Simulation summary

(001)-oriented SrRuO3/P4mm-BaTiO3/SrRuO3 heterostructure with SrO-terminated electrodes under short-circuit boundary conditions, 17 cation planes thick, ending in TiO2, cubic perovskite SrRuO3 strained to fit the film, abrupt single-domain model, with Hf in place of all the outermost cations at its top interface | TASK on r2SCAN+rVV10 geometries (remark: not checked against measurements; such voltages were far off in lab checks, mostly with the wrong sign) | built-in voltage (ΦBn,top − ΦBn,bottom)/q at D = 0: -0.04 V